{"formula": "In0.5Ga0.5As(110) (clean surface)", "case": "surface Ga atom (bonded to 3 As, and to O of the adsorbate; 0.6 Å below the adsorbate-free surface's top heavy atom) beside intact adsorbed acetic acid, adsorbed at an areal density of 0.69/nm²", "xc": "r²SCAN on r²SCAN+rVV10 geometries", "remark": "the alloy is an ordered stand-in", "Bader charge of Ga (ground state) [e]": 0.88, "Bader charge of Ga (with the core hole, counting its charge) [e]": 0.84}
{"formula": "GaN", "case": "As_N–Mn_Ga pair, charge +2, spin 1, about C3v symmetry, nucleus: N with 1 Mn at 1.81 Å and 3 Ga at 2.01 to 2.03 Å, 1.81 Å from the atom with the most spin, mean of 3 alike", "xc": "DD-PBE0 on HSE06 geometries", "isotropic ¹⁴N hyperfine coupling a [MHz]": -3.54, "axial ¹⁴N hyperfine coupling b (A∥ = a + 2b) [MHz]": -2.17, "quadrupole coupling eQVzz/h of ¹⁴N [MHz]": 0.65, "net spin on the atom (in its Voronoi cell) [electrons]": -0.061}
{"formula": "gas-phase protolysis Rh(MeCp)(chd) + CH3OH → Rh(CH3O)(chd) + MeCpH", "case": "MeCpH: 1-methylcyclopentadiene, chd: 1,3-cyclohexadiene", "xc": "transition-state theory with Eckart tunneling on ωB97M-V//ωB97X-D3(BJ)", "remark": "this method missed its lab check on rates", "log10 of the rate constant in cm³ molecule⁻¹ s⁻¹ (100 °C, high-pressure limit)": -33.5, "log10 of the rate constant in cm³ molecule⁻¹ s⁻¹ (200 °C, high-pressure limit)": -29.1, "log10 of the rate constant in cm³ molecule⁻¹ s⁻¹ (300 °C, high-pressure limit)": -26.4, "log10 of the rate constant in cm³ molecule⁻¹ s⁻¹ (400 °C, high-pressure limit)": -24.5}
{"formula": "2H-MoS2", "case": "N_S, total spin moment of 1 μB in the 0 charge state and 0 μB in the -1 charge state", "xc": "HSE06", "remark": "from an extrapolated curve; such barriers missed their lab check, and real ones can be far lower", "classical capture barrier from the configuration-coordinate curves (hole capture at charge -1) [eV]": 0.45}
{"formula": "IrO2", "sg": "P42/mnm", "case": "Au_i", "xc": "RPBE on r²SCAN geometries", "remark": "not checked against measurements", "solution energy (against bulk Au) [eV]": 6.99}
{"formula": "the reactant complex of the gas-phase ligand exchange YCl3 + AlH(CH3)2 → YHCl2 + Al(CH3)2Cl", "case": "singlet", "xc": "ωB97X-D3(BJ)", "entropy at 298 K and 1 bar relative to the separated reactants [J/(mol K)]": -178.1, "Y-C distance (additional bond between the two reactants) [Å]": 2.43, "Y-C Mayer bond order (additional bond between the two reactants)": 0.51, "total Hirshfeld charge on the first reactant's atoms [e]": -0.01}
{"formula": "AlRu", "sg": "Pm-3m", "case": "Mo diffusing by the vacancy mechanism, Mo substituting for Ru together with an Ru vacancy as the initial state, whose lowest-energy solute-vacancy complex places Mo on an Al site", "xc": "optB86b-vdW on r²SCAN geometries", "remark": "the same calculation in r2SCAN missed its lab check; an upper bound", "activation energy of diffusion at a fixed vacancy concentration [eV]": 2.12}
{"formula": "a-Ga2O3", "case": "Ga atom (bonded to 5 O at 1.87 to 2.02 Å), undefected host, quenched structure no. 7", "xc": "r²SCAN with semicore states", "remark": "such values missed their lab check; a learned potential made the glass", "quadrupole coupling C_Q of ⁷¹Ga [MHz]": -12.2}
{"formula": "Ga3≡As• dangling bond near the HfO2/GaAs(110) interface", "case": "1.2 Å into the GaAs from interface 2, the lower (110) face of GaAs against HfO2, total charge 0, reaction: As• + NH3 → As-NH2 + H", "xc": "r2SCAN", "remark": "one path at one site in one model; the released atom ends up bonded, not free; more than one step, with one saddle converged; not checked against measurements", "energy of the transition state relative to the neutral dangling bond alone and NH3 in the gas [eV]": 1.85}
{"formula": "InNi2Lu2", "sg": "Cmmm", "case": "(011) top surface, in-plane current perpendicular to [100], single crystal, fully diffuse surfaces, setting with a < b", "xc": "r²SCAN + a Boltzmann size-effect model", "remark": "not checked against measurements; its bulk resistivity comes from a calculation that missed its lab check", "square-wire resistivity at 295 K (5 nm wide) [μΩ cm]": 84.8, "square-wire resistivity at 295 K (10 nm wide) [μΩ cm]": 58.2, "square-wire resistivity at 295 K (20 nm wide) [μΩ cm]": 45.0}
{"formula": "amorphous HfO2 with 6.7 OH groups/nm²", "case": "surface O atom (bonded to 2 Hf, and to Si of the adsorbate; 1.3 Å below the adsorbate-free surface's top heavy atom) beside intact adsorbed SiMe2Cl2, adsorbed at an areal density of 0.84/nm²", "xc": "HSE06 ΔSCF on r²SCAN+rVV10 geometries", "remark": "its lab check passed, but had no case like this; one small patch, and a learned potential made the glass; at best metastable, as a reacted form is lower; a bond of the surface opens", "core-level O 1s binding energy (from the vacuum level of the adsorbate-free surface, calibrated to one measured line) [eV]": 535.75, "core-level O 1s binding-energy shift (relative to the substrate's own line) [eV]": 1.40}
{"formula": "stepped silicon (001)-(2×1) surface, nonrebonded SB edge structure, all other surface sites capped by H", "case": "reaction BH2* + H* → BH* + H2(g) (elimination from an adsorbed fragment; the group's H leaves with the other site's H) at two neighbouring atoms of a step's edge (Si-BH2 and Si-H), cell cross-section 4.73 nm² parallel to the surface", "xc": "transition-state theory on rev-vdW-DF2//r²SCAN+rVV10", "remark": "not checked against measurements; a spin crossing wasn't calculated", "log10 of the rate constant of crossing the barrier in s⁻¹ (400 °C)": -4.1, "log10 of the rate constant of crossing the barrier in s⁻¹ (600 °C)": -0.2, "log10 of the rate constant of crossing the barrier in s⁻¹ (800 °C)": 2.4, "log10 of the rate constant of crossing the barrier in s⁻¹ (1000 °C)": 4.1}
{"formula": "short-circuited LaNiO3(001)/ZrO2(001)/LaNiO3(001) capacitor with a polar Pca2_1 film and LaO-terminated electrodes", "case": "8 cation planes, Pm-3m perovskite LaNiO3 strained to fit the film, abrupt monodomain, fluorite (cubic) polarization reference", "xc": "r²SCAN+rVV10", "remark": "the same calculation in HSE06 missed its lab check; the electrode is strained by up to 5.7%; an electrode reconstructed", "electron barrier (interface that the polarization points away from) [eV]": 2.71, "electron barrier (interface that the polarization points toward) [eV]": 2.34, "hole barrier (interface that the polarization points away from) [eV]": 1.66, "hole barrier (interface that the polarization points toward) [eV]": 2.03}
{"formula": "rhombohedral Bi2Se3", "sg": "R-3m", "case": "Sn_Se, substitutional on Wyckoff letter c (multiplicity 6), bismuth coordination number 3, mean neighbour distance 2.85 Å", "xc": "DD-RSH-CAM", "remark": "this charge state isn't settled", "distance from the Sn atom to its nearest neighbour, Bi (charge -1) [Å]": 3.03, "displacement of the Sn atom from the lattice site (charge -1) [Å]": 0.58}
{"formula": "elementary step *H2O2 → 2 *OH on Rh(111) in the presence of 3.0 preadsorbed CH2CHCH2 species per nm²", "case": "1.01 nm² of surface per periodic cell", "xc": "rev-vdW-DF2", "O-O distance in the transition state (breaking bond) [Å]": 1.65, "magnitude of the transition state's imaginary frequency (rigid slab) [cm-1]": 314, "net Bader charge on the adsorbate in the transition state [e]": -0.22, "zero-point correction to the forward barrier [eV]": -0.04}
{"formula": "rhombohedral TiBaO3", "sg": "R3m", "case": "Mo_i", "xc": "HSE06", "distance from the Mo atom to its nearest neighbour, O (charge +2) [Å]": 2.03, "distance from the Mo atom to its nearest neighbour, O (charge +1) [Å]": 2.05, "distance from the Mo atom to its nearest neighbour, O (charge -1) [Å]": 2.06}
{"formula": "amorphous In-Ga-Zn oxide (In:Ga:Zn = 3:2:1)", "case": "O atom (bonded to 2 In and 1 Ga; 2.77 Å from the defect) at interstitial H (charge -1; as a hydroxyl; nearest metals Ga at 2.3 Å, Ga at 2.6 Å, Zn at 2.6 Å, Ga at 2.7 Å and In at 2.9 Å)", "xc": "HSE06 on r²SCAN geometries", "remark": "such values missed their lab check; a learned potential made the glass; it may ionize in a larger cell; metals trap two of the electrons, and in HSE06 such forms are almost never as stable as charge +1", "quadrupole coupling C_Q of ¹⁷O [MHz]": 5.06}
{"formula": "vacuum-separated ZrO2 (101) slab containing 6 cation planes and constructed from the tetragonal structure (space group P42/nmc)", "case": "indexed on a 3.6 × 3.6 × 5.2 Å cell, with 2 H2O taken up on each face, doped with 1 Sr for Zr and 1 O vacancy per 45 Å² cell, dopants in the outermost cation layer", "xc": "PBEsol on r²SCAN+rVV10 geometries", "remark": "not checked against measurements; sensitive to the arrangement of H", "change on doping in the vacuum-level step (face near the dopants minus far face) [eV]": -1.08}
{"formula": "polar orthorhombic (Pca21) ZrO2 with Er on 6.25% of the cation sites and compensating vacancies on 1.56% of the O sites", "case": "(111) film at -2% biaxial strain, one quasi-random Zr30Er2O63 cell, uniform polarization reversal with the polar and spacer layers swapping roles", "xc": "LDA", "remark": "not checked against measurements", "switching barrier [meV per formula unit]": 29.4, "energy of the reversed state relative to the start, with the dopants left in place [meV per formula unit]": 19.8, "spontaneous polarization (half the charge switched along c) [μC/cm²]": 54.6}
{"formula": "zincblende BAs", "case": "V_B–H_i pair, defect charge -2, pseudo-C_3v configuration", "xc": "r2SCAN", "remark": "the structure may be metastable in r2SCAN; may depend on the cell's size and k-points", "bond length H-As (at the defect) [Å]": 1.513, "net spin moment [μB]": 0}
{"formula": "HCOO adsorbed on Mo(110) already carrying 1.7 C6H6 adsorbates per square nanometre", "case": "1.75 nm² of surface per periodic cell", "xc": "r²SCAN+rVV10//rev-vdW-DF2", "remark": "the same calculation in rev-vdW-DF2 missed its lab check on clean surfaces; the clean surface's cell may differ in width", "change in adsorption energy from the clean surface (positive if weaker) [eV]": -0.05}
{"formula": "H-saturated diamond(100)-(2×1) dimer rows, one H per dimer atom", "case": "etch step Cl2(g) → 2 Cl (near the surface, with no covalent bond to it), with none of the surface's bonds parted (the first reaction of Cl2 near the C-C dimer bond of (*C)2(*CH)CH), simulation cell with a 1.01 nm² cross-section parallel to the surface", "xc": "r²SCAN+rVV10", "remark": "not checked against measurements", "adsorption energy before reaction (negative if bound) [eV]": -0.20}
{"formula": "Mo3Al", "sg": "Pm-3n", "case": "dissolved Be, rich limits set by the pure elements or spontaneous vacancies, ignoring other compounds", "xc": "RPBE on r²SCAN geometries", "remark": "the same calculation in r2SCAN missed its lab check; this route is in doubt", "equilibrium activation energy of diffusion by Mo vacancies, from its most stable site (Mo-rich) [eV]": 6.66, "equilibrium activation energy of diffusion by Mo vacancies, from its most stable site (Al-rich) [eV]": 5.12}
{"formula": "amorphous In-Ga-Zn-O (In:Ga:Zn = 2:3:1)", "case": "O atom (bonded to 1 In, 1 Ga and 1 Zn; 3.28 Å from the defect) at an O vacancy with one H 3.9 Å away (charge -1; as H on metal; the missing O was bonded to 1 In, 2 Ga and 1 Zn; the metals nearest to the vacant site are Zn at 1.5 Å, Ga at 1.8 Å, Ga at 2.1 Å, Zn at 2.6 Å and In at 3.6 Å)", "xc": "r2SCAN", "remark": "such values missed their lab check; a learned potential made the glass; metals trap two of the electrons, and in HSE06 such forms are almost never as stable as charge +1", "quadrupole coupling C_Q of ¹⁷O [MHz]": 5.56, "field-gradient asymmetry η": 0.39}